Calculated properties

- Y/F co-substituted polar orthorhombic Hf₀.₅Zr₀.₅O₂, Y at 3.12% of the cation sublattice and F at 1.56% of the anion sublattice, fully relaxed, one Zr₁₆Hf₁₅YO₆₃F SQS, uniform shift-across (SA) switching path through Pbcm, O passing through the cation planes: HSE06 on r2SCAN+rVV10 geometries calculated Eg (at the transition state) 5.66 eV
- α-cristobalite SiO₂ (101) with silanol number αOH = 4.9 nm⁻² (single silanols), surface O atom (bonded to Si, and to Zr of the adsorbate; 0.2 Å below the adsorbate-free surface's top heavy atom) beside the adsorbed product of the step O-Zr(C5H5)(NMe2)2* + O3 → O-Zr(C5H5)(NMe2)(NMeCH2-OOOH)* (earlier: ZrCp(NMe2)3 binds at O-H and loses NMe2 as HNMe2), adsorption density 0.61 nm⁻²: HSE06 ΔSCF on r2SCAN+rVV10 geometries (remark: its lab check passed, but had no case like this; the product may have lower forms) O 1s BE shift from the substrate signal -1.48 eV
- bare (100) surface of ZrN, ordered monolayer of the phosphonic acid C8H19O3P (R-PO(OH)2 → RPO3H* + ½ H2, R = octyl): r2SCAN+rVV10 on rev-vdW-DF2 geometries (remark: this kind of calculation missed its lab check) molecular areal density of lowest energy per molecule (candidates 3.18, 3.82 and 4.77) 4.77 molecules/nm²
- nitrided SiO₂ on Si₀.₇₅Ge₀.₂₅(110) strained to silicon, added O atom (bonded to 2 Si at 1.60 to 1.64 Å with an angle of 141°; 0.1 Å into the amorphous SiO2 from the interface) at an N dangling bond (backed by two Si) with O in place of the N (charge 0; 0.1 Å into the amorphous SiO2 from the interface) in a stack: r2SCAN ΔSCF on HSE06 geometries (remark: atoms' shifts narrowly missed their lab check; one small model of the interface) O 1s BE shift (reference: mean peak position inside the amorphous SiO₂, defect absent) -1.07 eV
- O-doped AlAs (F-43m, 6.8×10²⁰ cm⁻³, 3.12% of As sites substituted), without spin-orbit coupling, r2SCAN cell size and shape kept as before doping, periodically spaced neutral dopants, local point group 3m: LAK on r2SCAN geometries (remark: not checked against measurements) calculated mean energy of the majority-spin in-gap impurity band above the valence band maximum 1.01 eV, calculated E_bottom(in-gap impurity band, majority spin) − EV 0.82 eV, calculated energy above Ev of the top of the majority-spin impurity band in the band gap 1.07 eV, occupied fraction of the impurity-derived majority-spin gap states 100 %, dopant (O) contribution to the spin-majority defect band in the gap 12 %, weight of the majority-spin in-gap impurity band on the neighbors of O 37 %
- monoclinic HfO₂ in P2₁/c, monoclinic, Y incorporated on the Hf sublattice paired with Sn incorporated on the Hf sublattice (Y_Hf–Sn_Hf), net charge +1, spin quantum number 1, approx. C1 local symmetry: HSE06 hybrid DFT total spin-up minus spin-down population of the Hf atoms -0.06 electrons, total spin-up minus spin-down population of the O atoms 2.06 electrons, total spin-up minus spin-down population of the Sn atoms -0.01 electrons, total spin-up minus spin-down population of the Y atoms 0.01 electrons
- zinc-blende GaP in F-43m, Ta on Ga's site, net spin 2 μB at charge 0 and 1 μB at charge -1: HSE06 hybrid DFT (remark: the spin is unsure; such values missed their lab check) emission bandwidth at 0 K for hole capture by a center of charge -1 0.12 eV
- reaction Rh(EtCp)(cod)* → Rh(cyclo[C(CHCH3)CHCHCHCH])(cod)* + H* on Rh(211) precovered with 11.2 H per nm², 1.78 nm² cell, cod: 1,5-cyclooctadiene: harmonic transition-state theory on rev-vdW-DF2 (remark: this method missed its lab check on clean surfaces' barriers; may be too fast, as any rise to the separated fragments isn't counted) log10 of the reactive sticking probability at 300 °C, assuming no blocking by the layer 0.0
- wurtzite GaN, Au incorporated on the Ga sublattice (Au_Ga), charge -1, spin 1/2, about C3v symmetry, nucleus: N with 4 Ga at 1.96 Å, 3.2 Å from the atom with the most spin: r2SCAN on HSE06 geometries quadrupolar coupling constant CQ for nitrogen-14 0.10 MHz, Voronoi atomic spin population ρ 0.020 electrons
- A-La₂O₃, Sn incorporated on the La sublattice (Sn_La), spin state with total moment 1 μB for defect charge -2 and 0 μB for defect charge -3: HISS (remark: one charge is never the lowest (negative U); the same atoms are lower as another defect) configuration-coordinate difference ΔQ between the q = -2 and q = -3 equilibrium geometries 4.06 amu^½ Å, ΔR_max between charge states -2 and -3 0.23 Å
- amorphous Na2Si2O5, one triplet O2 molecule, at one cell's lowest site, centred 2.8 Å from the nearest atom of the undisturbed glass, closest contact O to Na 2.62 Å: r2SCAN+rVV10 (remark: not checked against measurements; a learned potential made the glass; the search can miss sites where the gas takes an electron or reacts) solution energy (relative to the free gas, negative if bound) -0.26 eV, zero-point correction to the dissolution energy 0.03 eV
- amorphous multicomponent oxide with In, Ga and Zn cations in a mole ratio of 4:2:3, O atom (bonded to 1 In and 2 Ga; 3.34 Å from the defect) at an O vacancy holding one H (charge -1; as H on metal; the missing O was bonded to 2 In and 2 Zn; nearest metals In at 1.7 Å, In at 2.1 Å, Zn at 2.3 Å, Zn at 2.3 Å and In at 3.2 Å): r2SCAN meta-GGA (remark: such values missed their lab check; a learned potential made the glass; metals trap two of the electrons, and in HSE06 such forms are almost never as stable as charge +1) electric quadrupole coupling constant C_Q of the O-17 nucleus 5.02 MHz, η (EFG) 0.28
- alpha-Ge, substitutional Be atom (Be_Ge), at the measured lattice, charge -2, Td symmetry, local vibrational mode: the only one, 3-fold degenerate: GGA-PBEsol harmonic frequency calculated in the 64-atom host supercell with one k-point 550 1/cm
- W₂C in P3̄1m, trigonal, N at an interstitial site (Nᵢ), preferred site, N chemical potential from N₂(g): RPBE on rescaled r2SCAN geometries (remark: not checked against measurements; the lowest interstitial has a host atom off its site, which may take a high barrier to reach; in the undisturbed crystal it would dissolve less, bind to vacancies more strongly and perhaps move faster) dissolution energy neglecting zero-point vibrations 1.43 eV, energy of solution corrected for zero-point vibrations using r2SCAN frequencies 1.46 eV
- ZnSnO₃ glass, reaction Zn-O + H2 → Zn-H + H-O of one molecule with one Zn-O bond, one site chosen for a low-lying TS, bond length 2 Å, attacked Zn neighbors: 4 O, leaving O neighbors: 1 Zn + 2 Sn, angles to the bond: 102°, 117°: PBE0-D3(BJ) on r2SCAN+rVV10 geometries (remark: the same calculation in r2SCAN+rVV10 missed its lab check on reaction energies; a learned potential made the glass; other bonds change too; the search is unsure in glasses with a metal; reducing the cations instead may be far more favourable) ΔE_rxn (vs. free molecule + empty glass, negative = favourable) 0.44 eV
- AlF₃/α-AlF₃(011̄2) with one AlF₃ unit added, reaction Al(NH2)3* → Al(NH2)3(g) at the added Al atom (originally bonded to 5 F), simulation cell with a 1.92 nm² cross-section parallel to the surface: ωB97M-V//r2SCAN+rVV10 (remark: not checked against measurements) ΔE_des of the etch product 4.94 eV
- hydroxylated α-Al₂O₃ (0001) with a bridging OH density of 15.3 nm⁻², reaction O-H* + O-Ti(OH)3* → (O)2Ti(OH)2* + H2O (condensation; following O-H* + TiCl4 → O-TiCl3* + HCl and then O-TiCl3* + H2O → O-TiCl2(OH)* + HCl and then O-TiCl2(OH)* + H2O → O-TiCl(OH)2* + HCl and then O-TiCl(OH)2* + H2O → O-Ti(OH)3* + HCl; the grafted Ti is bonded to one O and two OH of the surface), calculated in a cell of 1.37 square nanometers: RPBE//r2SCAN+rVV10 (remark: not checked against measurements) energy barrier 0.61 eV, activation barrier for the reverse reaction, starting from the adsorbed products 0.44 eV, overall barrier Eb (biggest climb from any state to a downstream state, up to and including desorption) 0.61 eV
- Co(tmeda)Cl2 adsorbed on Co/Si-terminated CoSi(100) precovered with 2.6 N(CH3)2 per nm², 1.56 nm² cell, tmeda: tetramethylethylenediamine: rev-vdW-DF2 (remark: an adsorbed state may be short-lived) Co–N bond length in the adsorbate 2.24 Å, largest Co-Cl bond length inside the adsorbate 2.47 Å
- aqueous H₃PO₄/H₃O⁺ scission of the Si-O bond of Si(OH)₂-O within the cyclic cluster Si(OH)₂O(SiH₂O)₄, a SiO₂ model, explicit solvation by 3 extra waters, 1 molar etchant in preassociated form, associative channel: ωB97M-V/C-PCM//B3LYP-D4 (remark: this method missed its lab check) reactant-complex free energy at 25 °C, referenced to the free reactants 33.0 kJ mol⁻¹, Gibbs free energy of the first transition state (Si-O bond formation) relative to the separated reactants at 25 °C 72.6 kJ mol⁻¹, ΔG for forming the first intermediate, an adduct, from the separate reactants at 25 °C 59.1 kJ mol⁻¹, Gibbs free energy of the second transition state (H transfer) relative to the separated reactants at 25 °C 74.1 kJ mol⁻¹, ΔG(separated reactants → adduct Int2) at 25 °C 68.3 kJ mol⁻¹, free energy of the product complex with respect to the isolated reactants at 25 °C 44.3 kJ mol⁻¹
- CH₃OH* dissociation to CH₃O* + H* on PF₃/Ru(0001) with 2.9 PF₃ species/nm², 1.02 nm² of surface per periodic cell: optB88-vdW//rev-vdW-DF2 (remark: not checked against measurements) reaction energy with each species adsorbed separately -0.48 eV
- bare (110) surface of NiAl, ordered monolayer of the carboxylic acid C12H22O2 (R-COOH → RCOO* + ½ H2, R = undec-10-enyl): r2SCAN+rVV10 on rev-vdW-DF2 geometries (remark: this kind of calculation missed its lab check) molecular surface concentration (3.46 or 4.33, whichever has the lower energy per molecule) 4.33 molecules/nm²
- B₄C in Cm, monoclinic, Sn incorporated on the C sublattice (Sn_C), Wyckoff 2a site, 6-fold coordinated by B, mean neighbour distance 1.74 Å: HSE06 hybrid DFT most positive stable charge state 1 e
- gaseous TiFCl2, name: dichlorofluorotitanium: binary-encounter-Bethe (BEB) theory on G0W0 levels//ωB97X-D3(BJ) (remark: not checked against measurements) σ_ion (total, electron impact, 70 eV) 11.1 Å², σ_ion (total, electron impact, 100 eV) 10.9 Å², σ_ion (total, electron impact, 200 eV) 8.87 Å², σ_ion (total, electron impact, 500 eV) 5.33 Å², σ_ion (total, electron impact, 1000 eV) 3.27 Å²
- HfO₂ (Pbcn, SG 60) with scandium at 6.25% of cation sites, charge neutrality being kept by oxygen vacancies at 1.56% of oxygen sites, epitaxially strained to the (001) plane of the polar phase at 0% biaxial strain, in its own lowest-energy orientation, single Hf₃₀Sc₂O₆₃ SQS: HSE06 on r2SCAN+rVV10 geometries (remark: not checked against measurements) HOMO energy relative to the polar Pca2_1 film, anion-aligned -0.33 eV, ΔEC relative to the polar Pca21 film (aligned at the anions) 0.02 eV
- intermediate (IM) on the aqueous-phase pathway for Si–O bond breaking by HF in the SiF₃-OSi(OH)₃ cluster model of SiO₂, no further explicit waters, etchant at 1 mol/L, associative path; at this point: adduct: B3LYP-D4/C-PCM Si-O bond distance (bond to the leaving group) 1.972 Å
- 2L GaSe in the parallel AbbA BccB structure, 8 GPa out-of-plane compression, bottom-to-top site notation, anions capitalized: rev-vdW-DF2 (remark: not checked against measurements) electrostatic potential difference (vacuum above minus vacuum below) -60.7 mV, interlayer shear mode of rigid layers 32.0 1/cm, rigid-layer breathing mode frequency 56.6 1/cm, ⟨φ⟩_top − ⟨φ⟩_bottom (layer averages of the electrostatic potential at the atoms) -62.7 mV
- clean (111) surface of aluminum, N atom (in H3N2; bonded to H and N, and to 2 Al of the surface) of the adsorbed product of the step N2H4 → NHNH2* + H* (N2H4 dissociates at a bond to H), adsorption density 0.91 nm⁻²: r2SCAN ΔSCF on r2SCAN+rVV10 geometries (remark: its lab check passed, but had no case like this; the product may have lower forms) binding energy of the N 1s photoemission line (zero at the Fermi level, calibrated using one measured line) 399.95 eV
- reaction HCOOH* → HCO* + OH* on Mo(110) precovered with 1.1 PhMe per nm², 1.75 nm² of surface per periodic cell: optB88-vdW//rev-vdW-DF2 (remark: the same calculation in rev-vdW-DF2 missed its lab check on clean surfaces' barriers) transition-state energy relative to the adsorbed reactant 0.31 eV, reverse activation barrier from the separately adsorbed products 1.75 eV
- amorphous multicomponent oxide with In, Ga and Zn cations in a mole ratio of 3:1:2, O atom (bonded to 2 In and 2 Zn; 3.32 Å from the defect) at an O vacancy (charge 0; the missing O was bonded to 3 In; nearest metals In at 1.9 Å, In at 1.9 Å, In at 2.3 Å, Zn at 3.5 Å and Zn at 3.5 Å): r2SCAN meta-GGA (remark: not checked against measurements; a learned potential made the glass; with the core hole its sign may differ) initial-state O 1s core-level shift (CLS) from the mean O binding energy in the defect-free film -0.07 eV, initial-state O 1s core-level binding energy shift relative to the same atom in the defect-free structure 0.00 eV
- amorphous oxide of Ga and Zn in the atomic ratio 2:1, O atom (bonded to 2 Ga and 1 Zn; 3.89 Å from the defect) at an O vacancy (charge 0; the missing O was bonded to 2 Ga and 1 Zn; nearest metals Ga at 1.5 Å, Ga at 1.7 Å, Zn at 2.6 Å, Zn at 3.2 Å and Ga at 3.6 Å): HSE06 on r2SCAN geometries (remark: such values missed their lab check; a learned potential made the glass) electric quadrupole coupling constant C_Q of the O-17 nucleus 5.40 MHz
- the aqueous cleavage of the Si-O bond of Si(OH)2-O in the ring Si(OH)2O(SiH2O)4 (a cluster model of SiO2) by HF with H3PO4, 3 further explicit waters, etchant at 1 mol/L, its parts already together, associative path: ωB97M-V/SMD//B3LYP-D4 (remark: this method missed its lab check) electronic energy of the pre-reaction complex with respect to the separated reactants -53.9 kJ mol⁻¹, ΔE_elec of TS1 (Si–F formation, H transfer) vs. separated reactants -21.7 kJ mol⁻¹, electronic energy of intermediate 1 (adduct) referenced to the infinitely separated reactants -43.4 kJ mol⁻¹, Eel(TS2, H transfer) − Eel(separated reactants) -41.1 kJ mol⁻¹, ΔEel(separated reactants → adduct IM2) -47.1 kJ mol⁻¹, third-step (Si–O bond scission) transition-state electronic energy relative to the reactants at infinite separation -40.9 kJ mol⁻¹
- a shorted capacitor of polar (Pca21) ZrO2 (001) between Rh(111) electrodes, 8 cation planes thick, fcc Rh strained to fit the film, abrupt single-domain model, polarization counted from cubic fluorite: TASK on r2SCAN+rVV10 geometries (remark: not checked against measurements) out-of-plane electric field E_film (negative if opposed to the polarization P) 4.2 MV/cm